First-principles data

r²SCAN-D4//rev-vdW-DF2 run on Ga(C5H11N)Cl3(s) (C5H11N = C1CCNCC1 in SMILES notation), molecular solid, P-1, 2 f.u. per primitive cell (remark: the same calculation in rev-vdW-DF2 missed its lab check on differences between like compounds) finished: static sublimation energy (no vibrations) = 107.9 kJ/mol, sublimation enthalpy at 298 K = 103.6 kJ/mol, D4 dispersion part of the static sublimation energy = 47.4 kJ/mol
r²SCAN-D4//rev-vdW-DF2 run on AsF5 crystal, molecular solid, P63/mmc, 2 f.u. per primitive cell (remark: the same calculation in rev-vdW-DF2 missed its lab check on differences between like compounds) finished: static sublimation energy (no vibrations) = 40.6 kJ/mol, sublimation enthalpy at 298 K = 35.6 kJ/mol, D4 dispersion part of the static sublimation energy = 18.6 kJ/mol
rev-vdW-DF2 run on solid Ni(C8H17N4)2 (C8H17N4 has SMILES CN(C)N=CC=N[N-]C(C)(C)C), molecular crystal, space group P-1, 2 formula units per primitive cell (remark: this method missed its lab check on differences between like compounds; this functional's sublimation energies depend on the pseudopotentials) finished: static sublimation energy (no vibrations) = 137.0 kJ/mol, sublimation enthalpy at 298 K (estimated as the static energy minus 2RT) = 132.0 kJ/mol, energy to separate the crystal into unrelaxed molecules = 140.8 kJ/mol, energy change of a free molecule on relaxing from its shape in the crystal = -3.8 kJ/mol
rev-vdW-DF2 run on MoF6 crystal, molecular crystal, orthorhombic, sp. gr. Pnma, 4 f.u. per unit cell (remark: this method missed its lab check on differences between like compounds; the volume may be wrong, to judge by measurements; this functional's sublimation energies depend on the pseudopotentials) finished: static sublimation energy (no vibrations) = 36.8 kJ/mol, sublimation enthalpy at 298 K = 31.8 kJ/mol, energy to separate the crystal into unrelaxed molecules = 36.9 kJ/mol, energy change of a free molecule on relaxing from its shape in the crystal = 0.0 kJ/mol
PBE0-D4//rev-vdW-DF2 run on solid Sc(C8H17N2)3 (C8H17N2 has SMILES CC[N-]C(C)=NC(C)(C)C), molecular crystal, space group P21/c, Z = 4 in the primitive cell, hypothetical structure based on the Gd analogue (remark: the same calculation in rev-vdW-DF2 missed its lab check on differences between like compounds) finished: static sublimation energy (no vibrations) = 111.3 kJ/mol, sublimation enthalpy at 298 K (estimated as the static energy minus 2RT) = 106.4 kJ/mol, D4 dispersion part of the static sublimation energy = 148.1 kJ/mol
rev-vdW-DF2 run on Re(CO)5Br crystal, molecular crystal, orthorhombic, sp. gr. Pnma, 4 f.u. per unit cell (remark: this method missed its lab check on differences between like compounds; this functional's sublimation energies depend on the pseudopotentials) finished: static sublimation energy (no vibrations) = 87.2 kJ/mol, sublimation enthalpy at 298 K = 82.4 kJ/mol, energy to separate the crystal into unrelaxed molecules = 88.9 kJ/mol, energy change of a free molecule on relaxing from its shape in the crystal = -1.8 kJ/mol
r²SCAN+rVV10//rev-vdW-DF2 run on solid Nb(NMe2)4Cl, molecular crystal, space group P21/c, 4 formula units per primitive cell, hypothetical packing copied from the Ta analogue (remark: the same calculation in rev-vdW-DF2 missed its lab check on differences between like compounds) finished: static sublimation energy (no vibrations) = 108.4 kJ/mol, sublimation enthalpy at 298 K (estimated as the static energy minus 2RT) = 103.4 kJ/mol
rev-vdW-DF2 run on solid Ga(iPr-guan)2(NMe2), molecular solid, P21/c, 4 f.u. per primitive cell (remark: this method missed its lab check on differences between like compounds; this functional's sublimation energies depend on the pseudopotentials) finished: static sublimation energy (no vibrations) = 130.9 kJ/mol, sublimation enthalpy at 298 K (estimated as the static energy minus 2RT) = 126.0 kJ/mol, energy to separate the crystal into unrelaxed molecules = 137.8 kJ/mol, energy change of a free molecule on relaxing from its shape in the crystal = -6.8 kJ/mol
PBE0-D4//rev-vdW-DF2 run on sublimation Ga2(tBu)4(C2H6NO)2(s) → Ga2(tBu)4(C2H6NO)2(g) (C2H6NO has SMILES CN(C)[O-]), molecular solid, P-1, 2 f.u. per primitive cell (remark: the same calculation in rev-vdW-DF2 missed its lab check on differences between like compounds) finished: static sublimation energy (no vibrations) = 122.4 kJ/mol, sublimation enthalpy at 298 K (estimated as the static energy minus 2RT) = 117.4 kJ/mol, D4 dispersion part of the static sublimation energy = 136.4 kJ/mol
r²SCAN-D4//rev-vdW-DF2 run on sublimation Ti2(C4H11N)4(NtBu)2Cl4(s) → Ti2(C4H11N)4(NtBu)2Cl4(g) (C4H11N has SMILES CC(C)(C)N), molecular solid, P21/c, 2 f.u. per primitive cell (remark: the same calculation in rev-vdW-DF2 missed its lab check on differences between like compounds) finished: static sublimation energy (no vibrations) = 186.5 kJ/mol, sublimation enthalpy at 298 K (estimated as the static energy minus 2RT) = 181.5 kJ/mol, D4 dispersion part of the static sublimation energy = 116.6 kJ/mol
r²SCAN+rVV10//rev-vdW-DF2 run on the sublimation 2 WSF4(s) → W2F8S2(g), chain structure, space group Pca21, 8 formula units per primitive cell (remark: the same calculation in rev-vdW-DF2 missed its lab check on differences between like compounds) finished: static sublimation energy (no vibrations) = 106.3 kJ/mol, sublimation enthalpy at 298 K = 101.7 kJ/mol
rev-vdW-DF2 run on solid Co(C10H20N3S2)3 (C10H20N3S2 has SMILES CCN(CC)C(=S)N=C([S-])N(CC)CC), molecular crystal, space group P21/c, 4 formula units per primitive cell (remark: this method missed its lab check on differences between like compounds; this functional's sublimation energies depend on the pseudopotentials) finished: static sublimation energy (no vibrations) = 264.7 kJ/mol, sublimation enthalpy at 298 K (estimated as the static energy minus 2RT) = 259.8 kJ/mol, energy to separate the crystal into unrelaxed molecules = 292.1 kJ/mol, energy change of a free molecule on relaxing from its shape in the crystal = -27.4 kJ/mol
rev-vdW-DF2 run on solid Ca(hmds)2(tmeda), molecular crystal, space group C2/c, Z = 2 in the primitive cell, hypothetical structure based on the Sr analogue (remark: this method missed its lab check on differences between like compounds; this functional's sublimation energies depend on the pseudopotentials) finished: static sublimation energy (no vibrations) = 160.3 kJ/mol, sublimation enthalpy at 298 K (estimated as the static energy minus 2RT) = 155.3 kJ/mol, energy to separate the crystal into unrelaxed molecules = 168.3 kJ/mol, energy change of a free molecule on relaxing from its shape in the crystal = -8.1 kJ/mol
rev-vdW-DF2 run on sublimation Ga2(C7H10NO)2(Me)4(s) → Ga2(C7H10NO)2(Me)4(g) (C7H10NO has SMILES [O-]N=C1CC2CCC1C2), molecular solid, C2/c, 2 f.u. per primitive cell (remark: this method missed its lab check on differences between like compounds; this functional's sublimation energies depend on the pseudopotentials) finished: static sublimation energy (no vibrations) = 149.5 kJ/mol, sublimation enthalpy at 298 K (estimated as the static energy minus 2RT) = 144.6 kJ/mol, energy to separate the crystal into unrelaxed molecules = 155.8 kJ/mol, energy change of a free molecule on relaxing from its shape in the crystal = -6.2 kJ/mol
r²SCAN-D4//rev-vdW-DF2 run on the sublimation 2 BiI3(s) → Bi2I6(g), layered structure, space group R-3, 2 formula units per primitive cell (remark: the same calculation in rev-vdW-DF2 missed its lab check on differences between like compounds) finished: static sublimation energy (no vibrations) = 219.2 kJ/mol, sublimation enthalpy at 298 K = 214.3 kJ/mol
r²SCAN-D4//rev-vdW-DF2 run on solid Hf(C5H4Me)2Cl2, molecular crystal, orthorhombic, sp. gr. Pnma, 4 f.u. per unit cell (remark: the same calculation in rev-vdW-DF2 missed its lab check on differences between like compounds) finished: static sublimation energy (no vibrations) = 106.1 kJ/mol, sublimation enthalpy at 298 K = 100.9 kJ/mol, D4 dispersion part of the static sublimation energy = 58.3 kJ/mol
r²SCAN-D4//rev-vdW-DF2 run on sublimation 1/2 Zn2(C8H18NO)2(Et)2(s) → ZnC10H23NO(g) (C8H18NO has SMILES CC(CC(C)(C)[O-])N(C)C), P-1 phase, molecular solid, 1 formula unit in each primitive cell (remark: the same calculation in rev-vdW-DF2 missed its lab check on differences between like compounds) finished: static sublimation energy (no vibrations) = 152.8 kJ/mol, sublimation enthalpy at 298 K = 149.0 kJ/mol
rev-vdW-DF2 run on solid Co(C15H27Si)(C6H10) (C15H27Si has SMILES Cc1c(C)c([Si](C)(C)C(C)(C)C)[c-](C)c1C, C6H10 has SMILES C=C(C)C(=C)C), molecular crystal, space group P-1, Z = 2 in the primitive cell, hypothetical structure based on the Rh analogue (remark: this method missed its lab check on differences between like compounds; this functional's sublimation energies depend on the pseudopotentials) finished: static sublimation energy (no vibrations) = 125.4 kJ/mol, sublimation enthalpy at 298 K (estimated as the static energy minus 2RT) = 120.5 kJ/mol, energy to separate the crystal into unrelaxed molecules = 128.0 kJ/mol, energy change of a free molecule on relaxing from its shape in the crystal = -2.6 kJ/mol
r²SCAN+rVV10//rev-vdW-DF2 run on solid Mo(C7H7O2)(allyl)(CO)2 (C7H7O2 has SMILES COC([O-])=C1C=CC=C1), molecular solid, C2/c, 4 f.u. per primitive cell (remark: the same calculation in rev-vdW-DF2 missed its lab check on differences between like compounds) finished: static sublimation energy (no vibrations) = 126.0 kJ/mol, sublimation enthalpy at 298 K (estimated as the static energy minus 2RT) = 121.1 kJ/mol
r²SCAN-D4//rev-vdW-DF2 run on solid Ir(hfac)3, molecular crystal, space group P21/c, Z = 4 in the primitive cell, hypothetical structure based on the Cr analogue (remark: the same calculation in rev-vdW-DF2 missed its lab check on differences between like compounds) finished: static sublimation energy (no vibrations) = 125.0 kJ/mol, sublimation enthalpy at 298 K (estimated as the static energy minus 2RT) = 120.0 kJ/mol, D4 dispersion part of the static sublimation energy = 79.6 kJ/mol
r²SCAN+rVV10//rev-vdW-DF2 run on solid Ti(C5Me5)(C5H7N2)Cl2 (C5H7N2 has SMILES Cc1cc(C)[n-]n1), molecular solid, P-1, 2 f.u. per primitive cell (remark: the same calculation in rev-vdW-DF2 missed its lab check on differences between like compounds) finished: static sublimation energy (no vibrations) = 141.1 kJ/mol, sublimation enthalpy at 298 K (estimated as the static energy minus 2RT) = 136.1 kJ/mol
r²SCAN-D4//rev-vdW-DF2 run on 1/2 Al2Br6(s) → AlBr3(g), molecular solid, P21/c, 2 f.u. per primitive cell (remark: the same calculation in rev-vdW-DF2 missed its lab check on differences between like compounds) finished: static sublimation energy (no vibrations) = 100.1 kJ/mol, sublimation enthalpy at 298 K = 95.3 kJ/mol
rev-vdW-DF2 run on solid Ti(C11H19O4)2(NMe2)2 (C11H19O4 has SMILES CC(C)(C)OC(=O)C=C([O-])OC(C)(C)C), molecular solid, P-1, 4 f.u. per primitive cell (remark: this method missed its lab check on differences between like compounds; this functional's sublimation energies depend on the pseudopotentials) finished: static sublimation energy (no vibrations) = 141.9 kJ/mol, sublimation enthalpy at 298 K (estimated as the static energy minus 2RT) = 136.9 kJ/mol, energy to separate the crystal into unrelaxed molecules = 148.1 kJ/mol, energy change of a free molecule on relaxing from its shape in the crystal = -6.2 kJ/mol
r²SCAN-D4//rev-vdW-DF2 run on solid Ni(tmeda)(acac)2, molecular crystal, space group Pc, 2 formula units per primitive cell (remark: the same calculation in rev-vdW-DF2 missed its lab check on differences between like compounds) finished: static sublimation energy (no vibrations) = 112.1 kJ/mol, sublimation enthalpy at 298 K (estimated as the static energy minus 2RT) = 107.2 kJ/mol, D4 dispersion part of the static sublimation energy = 77.3 kJ/mol
r²SCAN-D4//rev-vdW-DF2 run on solid Ni(C14H23)2 (C14H23 has SMILES CC(C)c1cc(C(C)C)c(C(C)C)[cH-]1), P-1 phase, molecular solid, 1 formula unit in each primitive cell (remark: the same calculation in rev-vdW-DF2 missed its lab check on differences between like compounds) finished: static sublimation energy (no vibrations) = 125.4 kJ/mol, sublimation enthalpy at 298 K = 122.4 kJ/mol, D4 dispersion part of the static sublimation energy = 94.8 kJ/mol
rev-vdW-DF2 run on solid Zn(C9H16NO2)2 (C9H16NO2 has SMILES CCOC([O-])=CC(C)=NC(C)C), molecular crystal, space group P21/c, 4 formula units per primitive cell (remark: this method missed its lab check on differences between like compounds; this functional's sublimation energies depend on the pseudopotentials) finished: static sublimation energy (no vibrations) = 142.4 kJ/mol, sublimation enthalpy at 298 K (estimated as the static energy minus 2RT) = 137.4 kJ/mol, energy to separate the crystal into unrelaxed molecules = 149.0 kJ/mol, energy change of a free molecule on relaxing from its shape in the crystal = -6.6 kJ/mol
r²SCAN+rVV10//rev-vdW-DF2 run on solid Sn(OCH2tBu)2, molecules joined by long bonds, space group P1, 2 formula units per primitive cell (remark: the same calculation in rev-vdW-DF2 missed its lab check on differences between like compounds; the molecule's bonding changes as it leaves the crystal) finished: static sublimation energy (no vibrations) = 184.7 kJ/mol, sublimation enthalpy at 298 K = 180.7 kJ/mol
r²SCAN-D4//rev-vdW-DF2 run on the sublimation Al3(OMe)3Cl6(s) → Al3(OMe)3Cl6(g), molecular crystal, space group P21/c, 4 formula units per primitive cell (remark: the same calculation in rev-vdW-DF2 missed its lab check on differences between like compounds) finished: static sublimation energy (no vibrations) = 111.7 kJ/mol, sublimation enthalpy at 298 K = 105.8 kJ/mol, D4 dispersion part of the static sublimation energy = 58.8 kJ/mol
PBE0-D4//rev-vdW-DF2 run on sublimation Ti2(C3H9NSi)2(C5H4Me)2Cl2(s) → Ti2(C3H9NSi)2(C5H4Me)2Cl2(g) (C3H9NSi has SMILES C[Si](C)(C)[N-2]), molecular solid, P-421c, 4 f.u. per primitive cell (remark: the same calculation in rev-vdW-DF2 missed its lab check on differences between like compounds) finished: static sublimation energy (no vibrations) = 126.4 kJ/mol, sublimation enthalpy at 298 K (estimated as the static energy minus 2RT) = 121.4 kJ/mol, D4 dispersion part of the static sublimation energy = 135.4 kJ/mol
r²SCAN+rVV10//rev-vdW-DF2 run on sublimation 1/2 Al2(C2H6NO)2(Et)4(s) → AlC6H16NO(g) (C2H6NO has SMILES NCC[O-]), molecular solid, P21/c, 2 f.u. per primitive cell (remark: the same calculation in rev-vdW-DF2 missed its lab check on differences between like compounds) finished: static sublimation energy (no vibrations) = 164.3 kJ/mol, sublimation enthalpy at 298 K = 159.0 kJ/mol
rev-vdW-DF2 run on sublimation 1/2 Al2(C7H16NO2)2(Me)4(s) → AlC9H22NO2(g) (C7H16NO2 has SMILES COCCNCC(C)(C)[O-]), molecular solid, P-1, 2 f.u. per primitive cell (remark: this method missed its lab check on differences between like compounds; this functional's sublimation energies depend on the pseudopotentials) finished: static sublimation energy (no vibrations) = 137.8 kJ/mol, sublimation enthalpy at 298 K (estimated as the static energy minus 2RT) = 132.8 kJ/mol
r²SCAN-D4//rev-vdW-DF2 run on sublimation 1/2 Sn2(OiPr)2Cl2(s) → SnC3ClH7O(g), molecular solid, P21/c, 2 f.u. per primitive cell (remark: the same calculation in rev-vdW-DF2 missed its lab check on differences between like compounds; the molecule's bonding changes as it leaves the crystal) finished: static sublimation energy (no vibrations) = 151.6 kJ/mol, sublimation enthalpy at 298 K = 146.6 kJ/mol